Computed values

crystal	space group	case	functional	remark	result
gaseous AlCl3(NMe3)	-	name: trichloro(trimethylamine)aluminium	binary-encounter-Bethe (BEB) theory on G0W0 levels//ωB97X-D3(BJ)	this method missed its lab check	maximum total ionisation cross section by electron impact 23.7 Å²
wurtzite AlN	-	Ti_Al-Zn_Al, charge -1, spin 1/2, about Cs symmetry, nucleus: Zn with 4 N at 2.00 to 2.05 Å, part of the defect, 2.95 Å from the atom with the most spin	r2SCAN on HSE06 geometries	-	zinc-67 nuclear quadrupole coupling constant (NQCC) 9.91 MHz; Voronoi spin population of the atom 0.003 electrons
a-GaZnO (Ga:Zn = 2:1)	-	metal with a share of the trapped electrons at an O vacancy holding one H (charge -1; with two electrons trapped on metals)	HSE06 ΔSCF on r2SCAN geometries	not checked against measurements; a learned potential made the glass; some sites may ionize in a larger cell; some sites include a lasting rearrangement of the glass	Ga 2p XPS BE shift variability between sites where the probed atom is Ga (1 SD, n = 40) 0.26 eV; Zn 2p XPS BE shift variability between sites where the probed atom is Zn (1 SD, n = 11) 0.35 eV
HCHO(ads) → CH2(ads) + O(ads) on Mo(110) at an I precoverage of 6.2 nm⁻²	-	surface cell area 1.12 nm²	RPBE//rev-vdW-DF2	-	forward activation barrier from the adsorbed reactant 0.43 eV; transition-state energy relative to the separately adsorbed products 2.16 eV; ΔE_a,app (covered − clean), with gas-phase reference states 1.26 eV
pristine GaN(10-10)	-	ordered monolayer of the phosphonic acid C12H11O3P (R-PO(OH)2 → RPO3H* + H*, R = biphenyl-4-yl, H* on a surface anion), molecules packed at 2.43 per nm², 2 to a cell	rev-vdW-DF2	this kind of calculation missed its lab check; protons moved, so the layer isn't quite the equation's product	adlayer thickness from the outermost atom of the uncoated surface to that of the adsorbates, disregarding hydrogen 7.7 Å
the aqueous cleavage of the Sn-N bond of SnF3-NHSn(OH)3 (a cluster model of the oxidised surface of a nitride of Sn) by H3PO4	-	3 further explicit waters, etchant at 1 mol/L, a path on which the metal first binds the new group	r2SCAN-D4/SMD//B3LYP-D4	this method missed its lab check; includes the metal's uptake of water; the metal may hold too few waters; forms with a further bridge, which can be much lower, were left out	free energy of the pre-reaction complex with respect to the isolated reactants at 25 °C -187.5 kJ/mol; Gibbs free energy change at 25 °C from the separated reactants to transition state 1 (Sn-O bond-forming step) -159.0 kJ/mol; ΔG(INT) relative to isolated reactants (bond unbroken, new metal-bound group other than H₂O, T = 25 °C) -203.6 kJ/mol; relative free energy of TS2 at 25 °C (Sn-N cleavage, separated reactants taken as zero) -111.2 kJ/mol; ΔG(separated reactants → product complex) at 25 °C -222.7 kJ/mol
a single Pb adatom on monolayer WSe2	-	-	rev-vdW-DF2	the same calculation in r2SCAN+rVV10 missed its lab check on metal adatoms	adsorption energy relative to the free atom (negative = bound) -0.944 eV
otherwise H-saturated Ge(001)(2×1)	-	reaction SiH2Cl2(g) → SiH2Cl* + Cl* (dissociative adsorption; SiH2Cl goes to the P atom and Cl to the Ge atom) at the two atoms of one dimer (bare Ge and bare P), 2.56 nm² surface cell	RPBE//r2SCAN+rVV10	not checked against measurements	adsorption energy before reaction (negative if bound) 0.25 eV; energy change on going from the separated reactants to the product 0.52 eV
gaseous Bi(OH)3	-	name: trihydroxobismuth	binary-encounter-Bethe (BEB) theory on G0W0 levels//ωB97X-D3(BJ)	not checked against measurements	electron-impact total ionization cross section (TICS) at 12 eV 0.205 Å²; electron-impact total ionization cross section (TICS) at 15 eV 1.34 Å²; electron-impact total ionization cross section (TICS) at 20 eV 3.50 Å²; electron-impact total ionization cross section (TICS) at 30 eV 6.67 Å²; electron-impact total ionization cross section (TICS) at 50 eV 9.55 Å²; electron-impact total ionization cross section (TICS) at 70 eV 10.4 Å²
TiN(111) with a full NH adlayer extending the nitrogen sublattice	-	I atom (no bond to the surface; accepting 3 H bonds from N; one of 2 alike) of reacted SiH2I2 (split into SiH2 (on N) and 2 × I (with no bond to the surface)), adsorbate coverage of 1.08 per nm²	RPBE ΔSCF on r2SCAN+rVV10 geometries	its lab check passed, but had no case like this; an idealized termination; other products may be lower; a charge-transfer final state, so the main line may lie higher	BE(I 3d5/2) relative to the Fermi edge with single-line experimental calibration 617.83 eV
β-SiC	-	Rh_C defect, charge state +1	HSE06 (partly with r2SCAN force constants) + T-matrix	not checked against measurements; the defect's scattering is probably a little low; a charged defect's resonance can depend on the cell's size; from a small supercell, whose images affect the defect strongly	lowest resonant phonon-scattering frequency, sharp or broad, from the scattering phase shifts 2.8 THz
GaSb-I	-	Ba_Ga defect	DD-RSH-CAM	an unsure finite-size correction; not converged with the cell's size; a charge may not be stable; this method missed its lab check on levels	zero-phonon energy for electron capture at a centre of charge 0 0.70 eV
CH3OH* → CH3O* + H* on acac-precovered Rh(211) (1.7 acac/nm²)	-	1.78 nm² cell, acac: acetylacetonate	optB88-vdW//rev-vdW-DF2	the same calculation in rev-vdW-DF2 missed its lab check on clean surfaces' barriers; the barrier may be too high, as the path starts above the reactants' lowest state	forward activation barrier from the adsorbed reactant 0.87 eV; transition-state energy relative to the separately adsorbed products 1.15 eV
Ru(tmm) adsorbed on Al/Ru-terminated RuAl(110)	-	tmm: trimethylenemethane	r2SCAN+rVV10//rev-vdW-DF2	the same calculation in rev-vdW-DF2 missed its lab check; the slab's lower magnetic state isn't used	formation energy (reference species: Ru(s), CH4(g), H2(g)) 4.13 eV
α-cristobalite SiO2(101) at a hydroxyl coverage of 4.9 nm⁻² (one OH per silanol Si)	-	reaction O-AlMeCl* + H2 → O-AlHCl* + CH4 (co-reactant's ligand exchange; following O-H* + AlMe2Cl → O-AlMeCl* + CH4; the grafted Al is bonded to one O and one OH of the surface), 1.63 nm² supercell	r2SCAN+rVV10	this method missed its lab check on barriers	forward barrier from the adsorbed state 1.81 eV; saddle-point energy relative to the reactant asymptote 1.74 eV; reverse barrier from the adsorbed products 2.07 eV; effective barrier with desorption included (largest climb from any state to a later one along the reaction path) 1.81 eV
dissociation of adsorbed CH3 into adsorbed CH2 and H on Ir(211) with 8.2 preadsorbed CH3 per nm²	-	surface cell area 1.09 nm²	rev-vdW-DF2	this method missed its lab check on clean surfaces' barriers; the barrier may be too high, as the path starts above the reactants' lowest state	forward activation barrier from the adsorbed reactant 0.53 eV; ΔE_a,app (covered − clean), with gas-phase reference states 1.62 eV
monoclinic WO3	#14	Pt_W defect, chemical potentials referenced to the elemental phases	r2SCAN with HSE06 band edges	not checked against measurements	formation energy ΔE_f with the Fermi level at the center of the bandgap 9.57 eV; favored charge state for the Fermi level at the gap center -1 e
interstitial Y in amorphous BN with sp²-hybridized bonding	-	q = +1, midgap Fermi level, mean over the most stable site in each supercell	PBEsol on r2SCAN geometries	not checked against measurements; the glass is a bond-switching model; the glass settled further in some cells	solution energy relative to bulk Y -2.21 eV; formation energy with μ_Y set to the energy of an isolated Y atom -6.82 eV
hexagonal Pd2Si	#189	chromium diffusion by exchange with a vacancy, Pd-site substitutional–vacancy pair, vacancy also on the Pd site	PBEsol on r2SCAN geometries	not checked against measurements; activation energies built on it missed their lab check	E_m in the (001) plane 1.31 eV; E_m (3D), upper bound 1.55 eV; highest saddle-point energy for solute jumps, relative to the most stable solute–vacancy pair 1.23 eV
reaction Pt(CH3)3(Cp)* → Pt(CH3)2(Cp)* + CH3* on Si-terminated PtSi(011) (axes b < a < c) precovered with 5.7 Cl per nm²	-	surface cell area 1.58 nm²	rev-vdW-DF2	this method missed its lab check on clean surfaces' barriers; the surface itself rearranges	forward activation barrier from the adsorbed reactant 1.02 eV; transition-state energy referenced to the vapor-phase reactant 0.60 eV
fourth intermediate in the aqueous cleavage of the Si-N bond of Si(OSiH3)2(NH2)-NHSiH3 (a cluster model of silicon oxynitride) by F⁻ with NH4⁺	-	3 further explicit waters, etchant at 1 mol/L, its parts already together, associative path; at this point: adduct	B3LYP-D4/C-PCM	-	Si-N bond distance (bond to the leaving group) 1.836 Å; Si-F bond length (entering group) 1.731 Å; angle between the newly formed bond and the leaving-group bond 89 deg
[Ag(C2H8N2)2]+ (solvent: water)	-	roughly tetrahedral, singlet, ligand bound by 4 amine N; ligand, in any protonation state: ethylenediamine	B3LYP-D4/C-PCM with no outer waters	-	highest vibrational wavenumber in the harmonic approximation 3575 1/cm
amorphous In-Ga oxide (In:Ga = 1:1)	-	H atom (neighbours Ga at 1.59 Å (which has 4 O), In at 2.01 Å (5 O); nearest O at 2.37 and 2.54 Å) at an O vacancy with one H 3.2 Å away (charge -1; as H on metal; the missing O was bonded to 3 In and 1 Ga; the metals nearest to the vacant site are Ga at 1.7 Å, In at 1.8 Å, In at 2.5 Å, Ga at 3.6 Å and Ga at 3.7 Å)	LAK on r2SCAN geometries	such values missed their lab check, which had only other elements; a learned potential made the glass; metals trap two of the electrons, and in HSE06 such forms are almost never as stable as charge +1	quadrupolar coupling C_Q(²H) 0.078 MHz; asymmetry parameter of the nuclear quadrupole interaction 0.14
a-In–Ga–Zn–O with cation ratio In:Ga:Zn = 2:3:1	-	O atom (bonded to 2 In, 1 Ga and 1 Zn at 1.98 to 2.21 Å), defect-free quenched configuration #8	r2SCAN with semicore states	such values missed their lab check; a learned potential made the glass	oxygen-17 quadrupolar coupling C_Q -2.69 MHz